We ran mBJ on Hf2ScKO6 (No. 38) and found that its calculated electronic band gap is 4.7 eV.
We ran DFT (LDA) on CrWB8 (No. 12) and found that its near-Fermi-level density of states (DOS, window half-width ≈ 0.2 eV) is 0.110 states/eV per atom.
When HfTiPb2O6 (No. 38) is calculated with DFT-PBE, the volume is 14 Å³/atom.
When CdLi2GeO4 (No. 12) is calculated with DFT-PBEsol, the density is 5.327 g/cc, the nearest-neighbor distance averaged over all atoms is 1.979 Å, the unit-cell parameter a is 9.856 Å, the b-axis lattice constant is 2.940 Å, the c lattice constant is 5.693 Å and the cell angle beta (conventional cell) is 96.35 °.